First-principles data

Compound, Symmetry, Case, Functional, Result, observed
CsBeCl3, P31, -, r²SCAN+rVV10, density 3.09 g/cm^3; cohesive energy Ec 3.73 eV atom⁻¹, -
Sr2CoRuO6 (strontium cobalt ruthenium oxide), C2/m, -, r²SCAN, density 6.00 g/cm^3; energy relative to competing phases 12 meV atom⁻¹; cohesive energy Ec 5.24 eV atom⁻¹, -
intermetallic ZrNbCo, Fddd, -, PBE, density 8.00 g/cm^3; cohesive energy Ec 6.26 eV atom⁻¹; N(EF) 1.10 per eV per atom, -
intermetallic Hf2Fe2In, P4/mbm, -, r²SCAN, density 11.05 g/cm^3; energy relative to competing phases 118 meV atom⁻¹; cohesive energy Ec 5.03 eV atom⁻¹; N(EF) 0.61 per eV per atom, -
Li4Al3Hf3O12Cl, P-43n, -, r²SCAN, density 4.03 g/cm^3; energy relative to competing phases 219 meV atom⁻¹; cohesive energy Ec 6.11 eV atom⁻¹, -
LiZn4As3 (lithium zinc arsenide), R-3m, -, r²SCAN, density 5.38 g/cm^3; energy relative to competing phases 29 meV atom⁻¹; cohesive energy Ec 2.35 eV atom⁻¹, -
Lu7P3S6, P-31m, ISPIN = 1, r²SCAN, density 6.84 g/cm^3; cohesive energy Ec 5.75 eV atom⁻¹, -
Ac2NiCoO6, C2/m, -, r²SCAN+U, density 9.26 g/cm^3; energy relative to competing phases -11 meV atom⁻¹, -
bismuth oxysulfide, C2/m, -, r²SCAN+rVV10, density 9.13 g/cm^3; energy relative to competing phases -45 meV atom⁻¹; cohesive energy Ec 3.89 eV atom⁻¹, -
Cs2PtC2 (cesium platinum carbide), P-3m1, -, r²SCAN, density 5.51 g/cm^3; cohesive energy Ec 4.63 eV atom⁻¹, -
In3AlTe6 (indium aluminum telluride), Cm, -, r²SCAN, density 4.58 g/cm^3; energy relative to competing phases 14 meV atom⁻¹; cohesive energy Ec 2.90 eV atom⁻¹, -
potassium iodate, R3c, -, r²SCAN, density 4.00 g/cm^3; energy relative to competing phases -93 meV atom⁻¹; cohesive energy Ec 3.12 eV atom⁻¹, KIO3 (P1): density 3.89 g/cm³ (298 K)